DFT results

crystal; symmetry; method; net magnetization [μB per atom]
BaLaVMoO6; F-43m; r²SCAN; 0.00
orthorhombic Ta₂MoTcNi₂B₄; #25; r²SCAN; 0.00
tetragonal Ca₂Al₂GeO₇; #113; r²SCAN; 0.00
HgCdAsBr; Pmma; r2SCAN+rVV10; 0.00